Calculated properties

compound; theory; remark; result
the gas-phase reaction W(C6H6)(CO)3 → W(C6H6)(CO)2 + CO; CCSD(T)//PBE0-D3(BJ); a ground state's spin is unsure; bond dissociation enthalpy (BDE) at 298 K 238.0 kJ/mol
the gas-phase reaction GeF2(OH)2 → GeF(OH)2 + F; PBE0-D3(BJ); -; "bond dissociation enthalpy (BDE) at 298 K 510.9 kJ/mol; entropy of reaction, ΔS_rxn (T = 298 K, P = 1 bar) 144 J/(mol K)"